DFT results

crystal, symmetry, functional, C11 [GPa], C12 [GPa], C13 [GPa], C33 [GPa], C44 [GPa]
NbSiC2, No. 156, MACE-MPA-0 (machine-learned potential), 240.7, 108.0, 98.29, 265.4, -8.40